Calculated properties

1. MgO (space group Fm-3m), C_O, charge +2, spin 1, about C2v symmetry, nucleus: Mg with 5 O at 2.01 to 2.14 Å and 1 C at 2.29 Å, 2.29 Å from the atom with the most spin, mean of 2 alike: hybrid DFT (HSE06) (remark: this charge is never the stable one) quadrupole coupling eQVzz/h of ²⁵Mg 1.20 MHz, field-gradient asymmetry η 0.58, net spin on the atom (in its Voronoi cell) 0.052 electrons, net s spin on the atom (in its PAW sphere) 0.004 electrons, net p spin on the atom (in its PAW sphere) 0.008 electrons, net d spin on the atom (in its PAW sphere) 0.005 electrons